DFT results

| formula | space group | functional | result |
|---|---|---|---|
| Ca3La3Au4 | No. 38 | r2SCAN meta-GGA | average Bader charge of Ca 1.12 e; average Bader charge of La 1.32 e; average Bader charge of Au -1.83 e |
| Tl3LaY2S6 | No. 12 | r²SCAN+rVV10 | average Bader charge of Tl 0.61 e; average Bader charge of La 1.90 e; average Bader charge of Y 2.02 e; average Bader charge of S -1.29 e |
| La2Pd5Sb3 | Cmc21 | r2SCAN meta-GGA | average Bader charge of La 1.58 e; average Bader charge of Pd -0.50 e; average Bader charge of Sb -0.22 e |
| Sc2Pd2Zn | No. 71 | r2SCAN meta-GGA | average Bader charge of Sc 1.58 e; average Bader charge of Pd -1.48 e; average Bader charge of Zn -0.20 e |
| HfFeGe | Pnma | r2SCAN meta-GGA | average Bader charge of Hf 1.50 e; average Bader charge of Fe -0.10 e; average Bader charge of Ge -1.40 e |
| U2RuGa8 | No. 123 | r2SCAN meta-GGA | average Bader charge of U 1.21 e; average Bader charge of Ru -0.94 e; average Bader charge of Ga -0.18 e |
| Ba8Sn2Bi | C2/m | r2SCAN meta-GGA | average Bader charge of Ba 0.82 e; average Bader charge of Sn -2.27 e; average Bader charge of Bi -2.05 e |
| ReGaSi | No. 129 | r2SCAN meta-GGA | average Bader charge of Re -0.74 e; average Bader charge of Ga 0.27 e; average Bader charge of Si 0.47 e |